[r2SCAN meta-GGA] trigonal ZnBeS₂ (zinc beryllium sulfide) [#156]: isochoric specific heat at 298 K = 0.597 J/(g K)
[r2SCAN meta-GGA] orthorhombic palladium selenite [#62]: isochoric specific heat at 298 K = 0.407 J/(g K)
[r²SCAN+U] BaMo2O2(P2O7)2 [P21/c]: isochoric specific heat at 298 K = 0.526 J/(g K)
[r2SCAN meta-GGA] trigonal sodium sulfite [#147]: isochoric specific heat at 298 K = 0.905 J/(g K)
[r2SCAN meta-GGA] Pb4ZrTi3O12 [I4mm]: isochoric specific heat at 298 K = 0.323 J/(g K)
[r2SCAN meta-GGA] trigonal ScYTeO₆ [#163]: isochoric specific heat at 298 K = 0.466 J/(g K)
[r²SCAN+U] monoclinic InGa₂MoO₆ (indium gallium molybdenum oxide) [#15]: isochoric specific heat at 298 K = 0.420 J/(g K)
[r2SCAN meta-GGA] trigonal CaZn₂As₂ (calcium zinc arsenide) [#164]: isochoric specific heat at 298 K = 0.371 J/(g K)